First-principles data

Ti5Sb3 (I4/mcm, #140) was studied in PET-OMat-S (machine-learned potential), where its incompressibility equals 113 GPa.

Within r²SCAN, the (001) face of TaSi (P2_13, #198) (slab thickness = 7.5 Å) (remark: doubtful) is found to have a work function of 4.05 eV.

Ge incorporated on the O sublattice (4-fold site) in In2Si2O7 (Fd-3m, #227) (1/28 substitution) was studied in DD-r2SCANH, where its calculated widest DOS gap near the Fermi level EF equals 3.109 eV and its calculated occupied-unoccupied gap equals 3.109 eV.

Within LDA, a sheet of Nb2Se (P4/nmm) (1 layer) is found to have a work function of 4.22 eV.

A (001) surface slab of Ti2As (approximately 14 Å thick) was studied in r²SCAN, where its D(E) averaged from about 0.2 eV below to about 0.2 eV above EF equals 0.980 states/eV per atom.

P incorporated on the C sublattice in LaPt2B2C (I4/mmm, #139) (1/5 substitution) was studied in r2SCAN+SOC, where its D(E) averaged from about 0.4 eV below to about 0.4 eV above EF equals 0.354 states/eV per atom.

Ti3SiO (Cmcm, #63) was studied in r2SCAN+rVV10, where its D(E) averaged from about 0.4 eV below to about 0.4 eV above EF equals 0.460 states/eV per atom.

Within LDA, B substituting for C in Cr2GaC MAX phase (P63/mmc) (12.5% B) is found to have a D(E) averaged from about 0.4 eV below to about 0.4 eV above EF of 0.890 states/eV per atom.

Within HSE06, Ti incorporated on the vanadium sublattice (4-fold site) in V3C2 (Cmcm, #63) (1/18 substitution) is found to have a D(E) averaged from about 0.4 eV below to about 0.4 eV above EF of 0.317 states/eV per atom.

Vanadium incorporated on the Ti sublattice in Ti2In5 (P4/mbm, #127) (1/8 substitution) was studied in HSE06, where its D(E) averaged from about 0.4 eV below to about 0.4 eV above EF equals 0.452 states/eV per atom.

The (100) face of Ba2Fe2OSe2F2 (I4/mmm, #139) (slab thickness = 4.1 Å) was studied in HISS (remark: doubtful: this k-mesh is coarse for a metal), where its electron affinity (EA) equals 2.75 eV.

The (110) face of K2YO6I (Fm-3m, #225) (slab thickness = 8.7 Å) was studied in r²SCAN, where its electron affinity (EA) equals 3.69 eV.

Within PBEsol, La4InGa2 (R-3m) is found to have a D(E) averaged from about 0.2 eV below to about 0.2 eV above EF of 1.020 states/eV per atom, an elastic constant C11 of 63.78 GPa, an elastic constant C12 of 51.85 GPa, an elastic constant C13 of 22.53 GPa, an elastic constant C33 of 84.58 GPa and an elastic constant C44 of 9.17 GPa.

Within MEAM (force field), V4Pt (R-3m) is found to have an incompressibility of 176 GPa.

Within LDA, Li2BrI (I-42d, #122) is found to have a direction-averaged hole mass mh (harmonic mean) of 1.313 mₑ, a Voigt–Reuss–Hill shear modulus of 5.09 GPa, a Hill Young's modulus EH of 14.07 GPa, an elastic constant C11 of 23.36 GPa and an elastic constant C12 of 17.69 GPa.

A neutral O interstitial in BaPd2P (I41/amd) (32-atom cell) was studied in r²SCAN, where its D(E) averaged from about 0.4 eV below to about 0.4 eV above EF equals 0.320 states/eV per atom.

Within HSE06, the (001) face of NaReF6 (Fm-3m, #225) (slab thickness = 12.6 Å) (remark: doubtful) is found to have an electron affinity (EA) of 6.35 eV.

Ti substituting for Bi in Ba2BiInSe5 (Cmc21) (16.7% Ti) was studied in r²SCAN, where its net spin magnetic moment per cell equals 1 μB and its highest spin moment of any atom equals 0.863 μB.

The (110) surface of Zr4AuIn3 (P4/mmm) (4.4 Å film) was studied in HSE06 (remark: doubtful: it includes the strain energy of another functional's geometry), where its surface energy γ equals 1.45 J/m2.

A neutral F monovacancy in CaH2F4 (Fddd, #70) (vs. pure elements, 28 atoms/cell) was studied in r²SCAN, where its formation energy equals 6.53 eV.

A neutral Al-on-In antisite in InGa2Al3P6 (P3m1) (48-atom cell, from the pure elements) was studied in r²SCAN, where its formation energy equals -1.01 eV.

Within PBEsol+DMFT, WRu2Si (P4/mmm) is found to have a maximum long-time d-shell magnetic moment in the paramagnetic phase of 0.064 μB, a max. d-shell μ_inst of 1.454 μB and a mass enhancement m*/m of 1.075.

The (001) face of cubic Zr2C (Fd-3m, #227) (slab thickness = 9.3 Å) was studied in LDA, where its calculated band-gap energy equals 0.00 eV.

Ra incorporated on the K sublattice in K2AgCuTe2 (P-6m2, #187) (1/8 substitution) was studied in r2SCAN+rVV10 (remark: doubtful), where its substitutional energy equals -0.01 eV.